ZrOs on GaN(10-10) | r2SCAN with HSE06 band edges (remark: this method failed its lab check) | n-type SBH 0.80 eV | p-type SBH 2.35 eV